First-principles data

At the r2SCAN level, the interface between ZrSi and Si(100), with P segregation shows a specific interface energy γi of 1.40 J/m2.